Calculated properties

diamond-cubic Ge [Fd3̄m], silicon at a substitutional site (Si_{Ge}), charge-neutral; DFT-HSE06; shortest Si–Ge distance around Si (×4): 2.42 angstrom; stretching force constant between silicon and each of its 4 nearest germanium atoms: 7.2 eV/Å²